DFT results

We ran DFT-r2SCAN on an N dangling bond (backed by three Ga) near the interface of Al2O3 on GaN(0001) (1.1 Å into the GaN from interface 2, the N face, (000-1), of GaN against Al2O3, total charge +1, reaction: among the atoms of N-H + H on an anion, a step that breaks N-H, Al-O, Al-O, Al-O and O-H and forms N-H, Al-O, O-Al, Al-O and O-H) (remark: one path at one site in one model; a more direct path may be much lower; not checked against measurements) and found that its transition-state energy relative to an isolated neutral dangling bond, gas-phase H2 and a hole at the valence-band maximum of GaN is -1.84 eV.